First-principles data

When the (11-20) surface of NaGeBiTe3 [P3m1] (10.8 Å film) is calculated with DFT-HSE06, the surface energy is 0.3 J/m2.
When half-Heusler VRuSb (110) (film thickness 10.6 Å) is calculated with DFT-HSE06, the electron affinity is 4.1 eV.